First-principles data

Crystal, Space group, System, Functional, Remark, Result, measured
WTi3C4, R-3m, "Mg substituting for Ti (site 2 of 2), 1 in 12", GGA-PBE, -, unit-cell edge length a 3.074 Å; lattice parameter c 30.25 Å; avg. dopant–NN distance (6 neighbors) 2.240 Å; change in cell volume per atom 0.721 %, -
ZrNbN2, P-6m2, "neutral Nb vacancy, 36-atom cell, from the pure elements", GGA-PBE, -, formation energy E_f 3.10 eV, -
LiAg₂(0001) slab, P-3m1, 6.9 Å film, optB88-vdW, -, DOS within ~0.2 eV of E_F 0.312 states/eV per atom, -
α-tin monoxide, -, "atomically thin sheet, 3 layers", PBE+D3(BJ), -, cleaving energy 0.58 J m-2, -
ordered NiGe₀.₅Si₀.₅(1 0 0) slab, Pmn2₁, 8.5 Å film, optB88-vdW, -, work function φ 4.64 eV, -
4H-SnS2, P63mc, "sheet, 4 layers", PBE+D3(BJ), -, cleaving energy 0.34 J m-2, -
TlGaPAs, P3m1, "(11-20) surface, 10.2 Å film", GGA-PBEsol, -, mean nearest-neighbour distance 2.450 Å; slab thickness d between the centres of the outermost atoms 9.110 Å; shortest nearest-neighbor distance 2.333 Å, -
PbGeSe2, P21/m, -, DFT-LDA, -, highest Γ-point phonon frequency of the simulation cell 149.1 cm^-1, -
baddeleyite-type TaNO(0 1 0) slab, -, 7.6 Å film, HSE06@PBE, -, E_vac − E_CBM 2.27 eV, -
PbGeSSe, Pmn2₁, -, PET-OMat-S (machine-learned potential), -, cell volume per atom 26.1 Å³ per atom, -
ordered Mg₂Si₀.₅Ge₀.₅(1 0 1) slab, P4/mmm, 3.6 Å film, r²SCAN, -, E_vac − E_CBM 2.54 eV, -
ordered Sc₀.₇₅In₀.₂₅N(1 1 0) slab, P4/mmm, 6.8 Å film, DFT-LDA, doubtful: it includes the strain energy of another functional's geometry, surface energy γ 1.45 J m-2, -
rutile hafnium oxide, -, -, HSE03, -, computed min. direct gap 5.258 eV, HfO2 (phase not stated): smallest direct gap 5.9 eV
TiPtNiAl₃, Amm2, -, DFT-LDA, -, DOS within ~0.4 eV of E_F 0.536 states/eV per atom, -
ordered Na₀.₅Li₁.₅S, Fd-3m, "neutral sulfur self-interstitial, 24-atom cell", revTPSS, -, total spin moment per cell 2 Bohr magnetons; maximum local spin moment 0.363 Bohr magnetons, -
tungsten disilicide, -, "thin film exposing the (110) face, about 9 Å thick, with Ta for the outermost W", GGA-PBE, -, work function φ 3.84 eV, -